SevenNet-0 (machine-learned potential) gives ordered Ta₀.₅Nb₀.₅C (space group No. 187) a formation energy of -0.21 eV atom⁻¹.